BeS2Se2Zn3 (space group R3m)
functional: DFT-PBEsol
direction-averaged hole mass mh (harmonic mean): 0.362 m0
Hill-averaged shear modulus GH: 35.60 GPa
Young's modulus (Voigt–Reuss–Hill average): 92.16 GPa
c11: 128.0 GPa
c12: 49.69 GPa

Na4Cd4AsP3 (space group P-43m)
functional: hybrid DFT (HSE06)
direction-averaged hole mass mh (harmonic mean): 0.141 m0
energy of mixing ΔE_mix (reference states: NaCdAs and NaCdP, both in space group F-43m): 2.323 meV/atom

In3LiNa2Nb3Rh3 (space group Imm2)
functional: BLYP
remark: doubtful
direction-averaged hole mass mh (harmonic mean): 0.305 m0

Br6Cu2Te (space group R-3), two-dimensional crystal, 2 layers
functional: DFT (LDA)
direction-averaged hole mass mh (harmonic mean): 1.060 m0

BrRhTe (space group C2/m), two-dimensional crystal, 3 layers
functional: DFT (LDA)
direction-averaged hole mass mh (harmonic mean): 2.434 m0

AuCl2K (space group P63/mmc)
functional: WC
remark: doubtful
direction-averaged hole mass mh (harmonic mean): 2.071 m0

AlInS2 (space group Pmn21)
functional: DFT-PBEsol
direction-averaged hole mass mh (harmonic mean): 0.484 m0
Hill-averaged shear modulus GH: 22.30 GPa
Young's modulus (Voigt–Reuss–Hill average): 54.09 GPa
highest Γ-point phonon frequency of the simulation cell: 450.1 1/cm
νH: 0.213
polycrystalline P-wave velocity: 3.931 km s⁻¹

Cl6Na2Pd (space group R-3)
functional: r²SCAN+D3(BJ)
remark: doubtful
direction-averaged hole mass mh (harmonic mean): 1.479 m0

AsBe4N6Sb (space group Cm)
functional: DFT (r2SCAN)
direction-averaged hole mass mh (harmonic mean): 0.703 m0
Hill-averaged shear modulus GH: 138.3 GPa
Young's modulus (Voigt–Reuss–Hill average): 332.8 GPa
energy of mixing ΔE_mix (reference states: Be2SbN3 and Be2AsN3, both in space group Cmc21): 8.866 meV/atom
νH: 0.203
polycrystalline P-wave velocity: 8.813 km s⁻¹

AsBa3Na3Sb2 (space group P-62m)
functional: DFT-PBEsol
direction-averaged hole mass mh (harmonic mean): 0.235 m0
Hill-averaged shear modulus GH: 19.82 GPa
Young's modulus (Voigt–Reuss–Hill average): 48.74 GPa
c11: 50.62 GPa
c12: 16.73 GPa

CsF6I (space group R-3)
functional: HLE16
remark: doubtful
direction-averaged hole mass mh (harmonic mean): 8.473 m0

Cs2ZnSnTe4 (space group I-42m)
functional: OFR2
direction-averaged hole mass mh (harmonic mean): 0.591 m0